Simulation summary

formula & symmetry & theory & surface energy σ [J/m^2] \\
\hline
TaW2(113) surface & Fmmm, no. 69 & r²SCAN+rVV10 & 3.61 \\